We ran rev-vdW-DF2 on orthorhombic SiS2 (Ibam) (-0.5% uniaxial strain along [100]) and found that its lowest ω$_{opt}$(Γ) (< 0 if imaginary) is 85.62 cm⁻¹.
We ran PET-OMat-S (machine-learned potential) on TiRhAs (F$\bar{4}$3m, cubic) and found that its formation energy from the elements is -0.88 eV per atom.
When Au$_2$Ag$_2$SnSb (R3m, rhombohedral) is calculated with HSE06, the volume per atom is 22.9 Å³/atom.
When rock-salt barium monoxide (Fm$\bar{3}$m, cubic) (under uniaxial strain of +2.4% in the [001] direction, other dimensions fixed) is calculated with PBEsol, the ΔE vs. the undeformed cell is 4.541 meV per atom and the uniaxial stress σ (positive in tension) is 2.782 GPa.
We ran AK13 on wolframite-type scandium tantalate (under uniaxial strain of -3% in the [010] direction, other dimensions fixed) and found that its relative permittivity ε$_r$ (electronic contribution, averaged over directions) is 4.659 and its polarization-averaged long-wavelength refractive index is 2.158.
We ran SevenNet-l3i5 (machine-learned potential) on NbCoMo4 (Cmmm) and found that its lowest ω$_{opt}$(Γ) (< 0 if imaginary) is 111.2 cm⁻¹.
When LuTlSSe (P$\bar{6}$m2, hexagonal) is calculated with r2SCAN, the lowest ω$_{opt}$(Γ) (< 0 if imaginary) is 32.29 cm⁻¹, the relative permittivity ε$_r$ (electronic contribution, averaged over directions) is 7.145, the polarization-averaged long-wavelength refractive index is 2.673 and the double refraction (n$_e$ − n$_o$) is 0.142.
When In3Al2As5 (R3m) (at 1 GPa) is calculated with r2SCAN, the lowest ω$_{opt}$(Γ) (< 0 if imaginary) is 34.82 cm⁻¹.
When Ca2S3O3 (C2) is calculated with r2SCAN, the mean shortest distance from O to any other atom is 1.653 Å and the mean shortest distance from S to any other atom is 1.708 Å.
We ran LDA on β-silicon carbide (biaxial ε$_∥$ = +4.5%, (111) plane) and found that its calculated lowest direct bandgap is 4.136 eV. When unstrained SiC (cubic, F-43m) is measured, the smallest direct gap is 6.0 eV (300 K).
We ran r2SCAN on SnGe$_2$SiO$_8$ (Cmmm, orthorhombic) and found that its bulk modulus is 250 GPa.
We ran HSE06 on CuO (P42/mmc) (-2.4% uniaxial strain along [100], other dimensions held) and found that its lowest ω$_{opt}$(Γ) (< 0 if imaginary) is 168.2 cm⁻¹.
We ran PET-OMat-S (machine-learned potential) on TiAuGa (F-43m) and found that its longitudinal sound velocity v$_l$ (polycrystalline) is 4.455 km/s, its aggregate shear-wave velocity V$_S$ is 2.331 km/s and its Debye temperature from elastic constants is 291.8 K.
When Ba$_2$AuAs (R3m, rhombohedral) is calculated with PET-OMAD-S (machine-learned potential), the bulk modulus is 26 GPa.
We ran SevenNet-l3i5 (machine-learned potential) on Sr$_2$CdO$_3$ (Imm2, orthorhombic) (biaxial ε$_∥$ = +0.8%, (001) plane) and found that its volume per atom is 16.7 Å³/atom.
When Mg$_2$SeTe (P4/mmm, tetragonal) is calculated with r2SCAN, the average electron effective mass is 0.26 m_0.